First-principles data

Calculations on CO adsorbed on amorphous Al2O3 with 7.2 F per nm² (coverage 0.90 per nm², intact) with r2SCAN+rVV10 (remark: one small patch, and a learned potential made the glass; the surface is metastable, as it has a lower form) yield a distortion energy of the surface on adsorption of 0.16 eV, a ΔE_def of the adsorbate of 0.00 eV, an interaction energy between the deformed adsorbate and the deformed surface of -0.78 eV, a dispersion component of the adsorption energy from the nonlocal correlation functional of -0.09 eV, a ZPE change on adsorption of 0.06 eV and a highest normal-mode wavenumber of the adsorbate in the harmonic approximation of 2270 1/cm.